First-principles data

Zn<sub>3</sub>Mg<sub>3</sub>TeS<sub>2</sub>Se<sub>3</sub> [P31m] by PBE => lowest zone-center optical phonon frequency (negative if imaginary) 55.26 cm⁻¹, average high-frequency dielectric constant 5.891, n<sub>∞</sub> (orientational average) 2.427
PbSb<sub>2</sub>O<sub>6</sub> [R-3m] by WC (remark: doubtful: it includes the strain energy of another functional's geometry) => enthalpy of formation -1.40 eV/atom